We ran r2SCAN+rVV10 on RbNaTa2O6 (Amm2) (remark: doubtful) and found that its hole mass (harmonic mean over directions) is 1.508 m_e.

When CaSn2Te3 (P-3m1, #164) (+1% isotropic strain within the (0001) plane) is calculated with BEEF-vdW, the hole mass (harmonic mean over directions) is 0.164 m_e, the energy relative to the unstrained cell is 1.188 meV/atom and the mean in-plane stress, positive in tension is 0.554 GPa.

When C12H36Cl12O6S6Tc3 (P-1, #2) (external pressure of 3 GPa) is calculated with DFT-LDA (remark: doubtful), the hole mass (harmonic mean over directions) is 5.138 m_e.

When MgCd2Te3 (Cc) (+0.5% uniaxial strain along [010]) is calculated with EV93, the hole mass (harmonic mean over directions) is 0.332 m_e.

When Ta3NbO10 (Cm) (at 8 GPa) is calculated with GLLB-SC (remark: doubtful: the cell's symmetry or starting geometry may have kept it from a lower structure), the hole mass (harmonic mean over directions) is 3.000 m_e.

When Y3GaO6 (Cmc21, #36) (+2% biaxial strain in (001), no Poisson relaxation) is calculated with HSE06 hybrid DFT (remark: doubtful), the hole mass (harmonic mean over directions) is 1.750 m_e.

When C3H12InN (R3m, #160) (external pressure of 3 GPa) is calculated with PBEsol+D3(BJ)+SOC (remark: doubtful), the hole mass (harmonic mean over directions) is 1.090 m_e.

When C2H6N10O2 (P-1, #2) (external pressure of 1.5 GPa) is calculated with rVV10 (remark: doubtful: two programs disagree under rVV10), the hole mass (harmonic mean over directions) is 2.994 m_e.

We ran r2SCAN meta-GGA on corundum-type In2O3 (ε_[1-100] = -4.5%, uniaxial) (remark: doubtful) and found that its hole mass (harmonic mean over directions) is 1.391 m_e.

We ran r2SCAN+D3(BJ) on C6H18AlCl3N2 (Pnma, #62) (ε_[100] = -1%, uniaxial) (remark: doubtful) and found that its hole mass (harmonic mean over directions) is 2.997 m_e.

When Rh2BiAsS2 (P21, #4) is calculated with TASK, the hole mass (harmonic mean over directions) is 0.382 m_e.

When SnGeSTe (Pm, #6) is calculated with r2SCAN+rVV10, the hole mass (harmonic mean over directions) is 0.268 m_e.